First-principles data

Formula  System  Functional  Remark  Result
gaseous VO2Cl⁺  doublet, cation of: chlorodioxovanadium  ωB97X-D3(BJ)  -  maximum Hirshfeld spin population ρ$_{s}$(O) 0.92; Hirshfeld spin population on the Cl atom 0.03
V_O defect in amorphous In-Ga-Zn oxide, In/Ga/Zn = 1/1/4  site-averaged  DD-PBE0 + transition-state theory with r2SCAN prefactors  a learned potential made the glass; not checked against measurements; in r2SCAN it would probably ionise first at most sites; a larger cell would probably lower r2SCAN's barrier at most sites  log10 of the vacancy hop rate (s⁻¹), lowest-barrier hop, charge state 0, 100 °C -12.4; log10 of the vacancy hop rate (s⁻¹), lowest-barrier hop, charge state 0, 250 °C -4.8; log10 of the vacancy hop rate (s⁻¹), lowest-barrier hop, charge state 0, 400 °C -0.6
F-loss channel forming SO⁻ in DEA to gaseous SOF  -  PBE0-D3(BJ)//ωB97X-D3(BJ)  not checked against measurements  thermochemical onset at 0 K 2.56 eV
O2 adsorbed on Cu(111)  -  detailed balance with unit sticking on optB88-vdW//rev-vdW-DF2  the same calculation in rev-vdW-DF2 missed its lab check on binding energies  lg(k$_{des}$/s⁻¹) at T = 200 °C 5.6; lg(k$_{des}$/s⁻¹) at T = 300 °C 7.4; lg(k$_{des}$/s⁻¹) at T = 400 °C 8.7